CdCN2 (R-3m) by r2SCAN+rVV10 => mean refractive index change per unit pressure 2.21 10⁻³ per GPa, stress-optical constant C_max 63 per TPa, largest longitudinal-mode acousto-optic figure of merit 1.08 10⁻¹⁵ s³/kg, maximum Brillouin figure of merit n⁷p²/(ρv) 206.9 10⁻⁹ m² s/kg
RaIn₂Sb₂ (radium indium antimonide) (P6̄m2) by r2SCAN+rVV10 => volume 36.4 A^3/atom
Pd₂SbTe (P6̄m2) by r2SCAN+rVV10 => volume 21.0 A^3/atom
NaZn₃ScS₅ (sodium zinc scandium sulfide) (R3m) by HSE06 => calculated minimum direct band gap 3.39 eV
BaF₅Sb (Pbcm) by r²SCAN => ε(0) 7.7
BaPd₂Si₂ (barium palladium silicide) (I4/mmm) by r2SCAN, for the best-conducting or the mean polarisation => lowest plasmon energy (best-conducting or mean polarization) 11.91 eV
intermetallic MgCuAl (Pnma) by LDA => net magnetic moment μ 0.00 μ_B/atom
TlAlSe₂ (thallium aluminum selenide) (I4/mcm) by HSE06+D3 => calculated minimum direct band gap 0.87 eV, theoretical density 6.55 g/cm^3
LuPaO₄ (lutetium protactinium oxide) (R3̄m), temperature: 300 by r²SCAN => phonon thermal conductivity κph in the direction where it is highest, from the Boltzmann equation with r2SCAN at 300 K 7.16 W/m·K, directionally averaged lattice thermal conductivity κl at 300 K for a monoisotopic composition (Peierls–Boltzmann equation, r2SCAN) 6.95 W/m·K, relative weight of four-phonon processes in the scattering of heat-conducting phonons at 300 K (r2SCAN Boltzmann transport) 7 %, phonon mean free path at which the normalized cumulative κL reaches 0.5 (BTE with r2SCAN, T = 300 K) 15.9 nm
RbNa2Nb3O9 (Amm2) by r2SCAN+rVV10 => maximum Brillouin figure of merit n⁷p²/(ρv) 1314.2 10⁻⁹ m² s/kg, mean refractive index change per unit pressure 9.44 10⁻³ per GPa, largest longitudinal-mode acousto-optic figure of merit 23.76 10⁻¹⁵ s³/kg
PbNb2O6 (P-31m) by r2SCAN+rVV10 => theoretical density 6.33 g/cm^3, energy above the lowest-energy combination of other phases 44 meV/atom, cohesive energy per atom 6.36 eV/atom [experimental value: PbNb2O6 (phase not stated): density = 6.6 g/cm³ (298 K)]
beta-O₆SU by r²SCAN => ε∞ 3.24, lowest optic-mode frequency ω_opt,min 29 cm⁻¹, highest zone-centre vibrational frequency including the LO shift 1241 cm⁻¹, width of the range with a negative dielectric constant within the 770–1250 cm⁻¹ window 40 cm⁻¹
PoTeTh₂ (P4/mmm) by r²SCAN => volume 29.8 A^3/atom
Cs₂AgCoF₆ (cesium silver cobalt fluoride) (Fm3̄m) by r2SCAN+rVV10 => formation energy per atom -2.44 eV/atom
intermetallic SrLa₅In₂ (P4/mmm) by a learned potential, on a structure that the potential relaxed and DFT didn't => volume of the MLFF-optimized structure without DFT optimization 32.96 A^3/atom, ΔEf with both energy and relaxation from an ML potential instead of DFT -0.275 eV/atom, energy relative to competing phases from a machine-learning potential, on a geometry optimized with the potential but not with DFT 58 meV/atom
intermetallic Hf₂Al (I4/mcm) by r2SCAN+rVV10 => theoretical density 10.59 g/cm^3, energy above the lowest-energy combination of other phases 41 meV/atom, cohesive energy per atom 6.01 eV/atom, DOS(EF) 0.87 per eV per atom [experimental value: density = 10.283 g/cm³ (X-ray)]